BaFe2S3 in Cmcm by r2SCAN => electronic density of states near the Fermi level (within about 0.4 eV) 0.483 states/eV per atom